Compound & Symmetry & Case & Theory & Remark & Result \\
\hline
TiNiSi & F-43m & -1.2% uniaxial strain along [001] & PET-OMat-S (machine-learned potential) & - & strain energy E$_{s}$ 1.436 meV atom⁻¹; uniaxial stress (+ tensile, − compressive) -2.673 GPa \\
griceite (FLi) & - & ε_[001] = +2%, uniaxial & GGA-PBE & - & strain energy E$_{s}$ 0.806 meV atom⁻¹; uniaxial stress (+ tensile, − compressive) 1.488 GPa \\
GaN$_{2}$Y & P3m1 & -3% equibiaxial strain in (0001), other strain components zero & SevenNet-l3i5 (machine-learned potential) & - & strain energy E$_{s}$ 23.49 meV atom⁻¹; average in-plane stress (tensile positive) -8.787 GPa \\
B2NAs & P-4m2 & +1% biaxial strain in the (001) plane & optB86b-vdW & - & strain energy E$_{s}$ 2.424 meV atom⁻¹; average in-plane stress (tensile positive) 4.098 GPa \\
NaZnSb & P4/nmm & -2% biaxial strain in the (001) plane & GGA-PBEsol & - & strain energy E$_{s}$ 4.666 meV atom⁻¹; average in-plane stress (tensile positive) -1.703 GPa \\
Be & P63/mmc & +2.4% uniaxial strain along [0001], other dimensions held & GGA-PBEsol & doubtful & strain energy E$_{s}$ 5.410 meV atom⁻¹ \\
L12 Ag$_{3}$Mg & - & -2.4% equibiaxial strain in (001), other strain components zero & EAM (force field) & - & strain energy E$_{s}$ 12.55 meV atom⁻¹; average in-plane stress (tensile positive) -5.009 GPa \\
rhombohedral Sb & - & uniaxially strained by +1% along [1-100], zero transverse strain & MACE-MPA-0 (machine-learned potential) & doubtful: it relaxed to a cell whose proportions differ from the given one's by over 8% & strain energy E$_{s}$ 0.724 meV atom⁻¹; uniaxial stress (+ tensile, − compressive) 0.708 GPa \\
β-Li$_{3}$N & - & uniaxially strained by +3% along [1-100], zero transverse strain & GGA-PBEsol & - & strain energy E$_{s}$ 2.643 meV atom⁻¹; uniaxial stress (+ tensile, − compressive) 3.154 GPa \\
Mg3ZnO4 & Pm-3m & -1% biaxial strain in the (001) plane & PBEsol+D3(BJ) & - & strain energy E$_{s}$ 2.234 meV atom⁻¹; average in-plane stress (tensile positive) -3.829 GPa \\
AlInN$_{2}$ & R-3m & (0001) biaxial strain, ε = -1% & GGA-PBE & - & strain energy E$_{s}$ 3.266 meV atom⁻¹; average in-plane stress (tensile positive) -4.937 GPa \\
CdTi & P4/nmm & (001) biaxial strain, ε = +1% & PET-MAD-S 1.6 (machine-learned potential) & - & strain energy E$_{s}$ 1.231 meV atom⁻¹; average in-plane stress (tensile positive) 0.991 GPa \\